MgZn2AsClI2 (space group Pm, #6) by DFT (r2SCAN) (remark: doubtful) → directionally averaged hole effective mass (harmonic mean) 0.395 m₀